Simulation summary

Task: estimate the EAM (force field) result for Mo3W (Fm-3m).
Answer: ΔE<sub>mix</sub> vs. Im-3m Mo and Im-3m W 1.707 meV per atom